1. monoclinic AgZn₂O(BO₃) (space group P2₁/c), element: Ag, temperature: 600, vacancies: 2: PET-MAD, by classical dynamics log₁₀ Ag-ion conductivity (or upper bound) at 600 K with 2% Ag vacancies from MD with a universal interatomic potential -1.42 S/cm, Ag diffusion activation energy E_a (2% of Ag sites vacant, MD with a universal MLIP) 0.35 eV